Simulation summary

At the one-shot HSE06 on r2SCAN+rVV10 orbitals and geometries level, a free-standing (0001) film of 6 cation layers cut from layered hexagonal (P63/mmc) ZnO (indexed on a 3.4 × 3.4 × 4.4 Å cell, bare) (remark: not checked against measurements; the k-mesh can miss a band edge) shows an ionisation energy (mean of both faces) of 6.81 eV, an electron affinity (mean of both faces) of 3.83 eV and a calculated band gap (counting any surface states) of 3.0 eV.
According to DFT (PBEsol), magnesium- and titanium-codoped wurtzite AlN, with 16.7% and 16.7% of cation sites occupied, respectively ((0001) film, biaxial strain ε = -2%, one Al32Mg8Ti8N48 quasirandom cell, no domain walls) (remark: not checked against measurements) has an elastic constant C11 of 332 GPa, an elastic constant C12 of 155 GPa, an elastic constant C13 of 122 GPa, an elastic constant C33 of 294 GPa and an elastic constant C44 of 82 GPa.
At the a collision-limit estimate on r2SCAN-D4//PBE0-D3(BJ) level, the gas-phase reaction Cd(NH2)2 → Cd(NH2) + NH2 (remark: not checked against measurements) shows a log10 of an upper bound on the high-pressure rate constant in s⁻¹ (200 °C) of -11.5, a log10 of an upper bound on the high-pressure rate constant in s⁻¹ (300 °C) of -6.4 and a log10 of an upper bound on the high-pressure rate constant in s⁻¹ (400 °C) of -2.8.
According to DFT (r2SCAN), hcp Ru(10-11) roughened by 0.5 monolayer of its own atoms on random lattice sites (mean of 2 samples, cut with its top layer 0.34 Å above the next, 105 Å² surface cell) (remark: not checked against measurements) has a fraction of reflected electrons that keep their in-plane wavevector of 0.28 and a fraction of electrons reflected into another band of 0.63.